Computed values

Within a mean-field microkinetic model on rev-vdW-DF2 (worse than guessing on published processes), thermal Cu ALD on Cu(111) using Cu(P(CH3)3)Cp followed by HCHO (doses: 10 Pa for 2 s then 100 Pa for 10 s, with 5 s purges) (remark: this model missed its lab check; the precursor already loosens a ligand as it lands; the model has no sink for the precursor's carbon, so any that stays limits growth; no growth of Cu; that may be false, as this functional puts deposition too far uphill) is found to have a net Cu GPC at 100 °C of 0.00 atoms/nm².